Crystal  Space group  Case  Functional  Remark  Result
tetragonal PdNi2Sn  P4/mmm, No. 123  -  PBEsol  -  bulk modulus 185 GPa
hexagonal Mg2CoAl  P6_3/mmc, No. 194  -  PBEsol  without LO-TO splitting  highest zone-center phonon frequency 353 cm⁻¹
CaAg2GeS3Se  P21  -  PBEsol  -  mean electron effective mass 0.49 electron masses
tetragonal Ga2B3N3P2  I-4m2, No. 119  -  TM  -  density of states within about 0.2 eV of the Fermi level 0.245 states/eV per atom
Ni5Li2Sn  I4/mmm  -  PBEsol  -  lowest optical phonon at the zone centre (negative if imaginary) 91.23 cm⁻¹
Nb3WS6  R3  -  PET-OMat-S (machine-learned potential)  -  volume 18.0 Å³ per atom
tetragonal Ge4SSe2Te  P4mm, No. 99  -  PET-MAD-S 1.6 (machine-learned potential)  without LO-TO splitting  highest zone-center phonon frequency 260 cm⁻¹
tetragonal ordered NbW0.8Mo0.2  P4/mmm, No. 123  -  optB88-vdW  -  density of states within about 0.2 eV of the Fermi level 0.638 states/eV per atom
rhombohedral Hg4ZnSe2Te3  R3m, No. 160  applied [0001]–[1-100] shear of +1.5%  SevenNet-0 (machine-learned potential)  -  energy relative to the unstrained cell 0.194 meV/atom; shear stress 0.126 GPa
tetragonal ordered Ba0.8Sr0.2O  I4/m, No. 87  -  PBEsol  -  hole mass (harmonic mean over directions) 0.943 m_e; shear modulus (Hill average) 39.82 GPa; Young's modulus (Hill average) 102.3 GPa; elastic constant C11 136.1 GPa; elastic constant C12 52.55 GPa
scheelite SrWO4  I4_1/a, No. 88  applied [001]–[100] shear of +4.5%  r²SCAN  -  mean distance to the nearest neighbour 1.918 Å; shortest distance from Sr to its first shell of neighbours 2.533 Å; longest distance from Sr to its first shell of neighbours 2.661 Å
orthorhombic YInTi2O7  Imma, No. 74  -  r²SCAN  -  mean electron effective mass 0.43 electron masses
tetragonal Zr2CuAu3  P4mm, No. 99  -  PBEsol  -  formation energy -0.51 eV per atom
rhombohedral TiTa5Ge3  R3, No. 146  biaxial ε∥ = -0.8%, (0001) plane  PET-OMat-S (machine-learned potential)  -  volume 18.0 Å³ per atom
AgCuHgGeTe4  I-4  -  B3LYP  -  theoretical smallest direct gap 0.481 eV
L12 YAl3  -  -  r²SCAN  -  volume 19.1 Å³ per atom